Simulation summary

Crystal & Symmetry & System & Functional & Result & experiment \\
\hline
Al$_3$BSb$_4$ & P$\bar{4}$3m & -1% uniaxial strain along [001] & PBE & density 4.474 g cm⁻³; ⟨d$_{NN}$⟩ 2.486 angstrom; minimum distance from Sb to its nearest neighbors 2.373 angstrom; longest Sb–X distance (X = first-shell neighbor) 2.678 angstrom; strain averaged over the two transverse directions 0.331 % & - \\
Y$_2$Ga$_3$N$_5$ & Immm & - & PBEsol & density 6.539 g cm⁻³; ⟨d$_{NN}$⟩ 2.172 angstrom; cell length a 3.166 angstrom; b lattice parameter 4.660 angstrom; unit cell dimension c 15.73 angstrom; average of the 6 shortest interatomic distances from the Ga site 2.230 angstrom & - \\
Hf$_3$In$_2$Ga$_3$ & P$\bar{6}$m2 & - & LDA & density 10.55 g cm⁻³; ⟨d$_{NN}$⟩ 2.847 angstrom; cell length a 6.198 angstrom; unit cell dimension c 4.611 angstrom; average of the 12 shortest interatomic distances from the Hf site 2.990 angstrom & - \\
SnSTe & F-43m & - & PBEsol & density 5.514 g cm⁻³; ⟨d$_{NN}$⟩ 2.713 angstrom; cell length a 11.03 angstrom; average of the 3 shortest interatomic distances from the Sn site 2.588 angstrom & - \\
W$_3$VGeSi$_7$ & Imm2 & - & PBEsol & density 8.990 g cm⁻³; ⟨d$_{NN}$⟩ 2.568 angstrom; cell length a 4.524 angstrom; b lattice parameter 9.057 angstrom; unit cell dimension c 7.859 angstrom; average of the 10 shortest interatomic distances from the V site 2.588 angstrom & - \\
NbCo & Pm$\bar{3}$m & - & PBEsol & density 9.022 g cm⁻³; ⟨d$_{NN}$⟩ 2.628 angstrom; cell length a 3.035 angstrom; average of the 8 shortest interatomic distances from the Nb site 2.628 angstrom & - \\
PdPt$_3$SiGe$_3$ & Pm & - & PBEsol & density 12.33 g cm⁻³; ⟨d$_{NN}$⟩ 2.469 angstrom; cell length a 5.696 angstrom; b lattice parameter 3.647 angstrom; unit cell dimension c 6.078 angstrom; cell angle beta (conventional cell) 90.07 deg & - \\
rhombohedral ordered Ba₀.₅Sr₀.₅HfO₃ & R3m, No. 160 & - & PBEsol & density 8.037 g cm⁻³; ⟨d$_{NN}$⟩ 2.230 angstrom; cell length a 5.829 angstrom; unit cell dimension c 14.28 angstrom; average of the 6 shortest interatomic distances from the Hf site 2.061 angstrom & - \\
HfTiN2 & P-6m2 & - & PBE & density 9.877 g cm⁻³; ⟨d$_{NN}$⟩ 2.191 angstrom; cell length a 3.059 angstrom; unit cell dimension c 5.278 angstrom; average of the 6 shortest interatomic distances from the Ti site 2.178 angstrom & - \\
KRbCo$_2$F$_6$ & Fm$\bar{3}$m & - & PBE & density 4.196 g cm⁻³; ⟨d$_{NN}$⟩ 2.237 angstrom; cell length a 8.263 angstrom; average of the 6 shortest interatomic distances from the Co site 2.066 angstrom & - \\
ZrGeO4 & Cmmm & - & PBE & density 5.524 g cm⁻³; ⟨d$_{NN}$⟩ 1.957 angstrom; cell length a 6.589 angstrom; b lattice parameter 6.742 angstrom; unit cell dimension c 3.084 angstrom; average of the 6 shortest interatomic distances from the Zr site 2.095 angstrom & - \\
VO2 & Fm-3m & - & PBEsol & density 5.317 g cm⁻³; ⟨d$_{NN}$⟩ 2.034 angstrom; cell length a 4.697 angstrom; minimum pair distance r$_{min}$ around V sites 2.034 angstrom & VO2 (P21/c): density = 4.65 g/cm³ (specific gravity) \\
Zr$_2$GeSiO$_8$ & I$\bar{4}$ & - & PBE & density 5.459 g cm⁻³; ⟨d$_{NN}$⟩ 1.801 angstrom; cell length a 4.844 angstrom; unit cell dimension c 10.66 angstrom; Zr-site bond distance averaged over the first neighbor shell 2.188 angstrom & - \\
In$_2$AlBZrO$_6$ & R3m & - & PBE & density 4.492 g cm⁻³; ⟨d$_{NN}$⟩ 1.822 angstrom; cell length a 5.644 angstrom; unit cell dimension c 18.28 angstrom; In-site bond distance averaged over the first neighbor shell 3.221 angstrom & - \\
MgSnO$_3$ & Pm$\bar{3}$m & - & PBE & density 4.840 g cm⁻³; ⟨d$_{NN}$⟩ 2.183 angstrom; cell length a 4.032 angstrom; average of the 12 shortest interatomic distances from the Mg site 2.851 angstrom & - \\
BaTaO$_3$ & Pm$\bar{3}$m & - & PBE & density 8.636 g cm⁻³; ⟨d$_{NN}$⟩ 2.236 angstrom; cell length a 4.130 angstrom; average of the 6 shortest interatomic distances from the Ta site 2.065 angstrom & - \\